First-principles data

compound & functional & formation energy relative to the atom in crystalline Si [eV] \\
\hline
Si⁰–Si²⁺–O pathway for silicon migration (entry 38, Si–Si distance of 2.34 Å and Si–O–Si angle of 143°) in model A of the interface between (001) silicon and SiO$_2$ & HSE06 (VASP, on a learned potential's structure, cutoff ev: 600, fock grid: Normal, mesh: 4) & 4.45 \\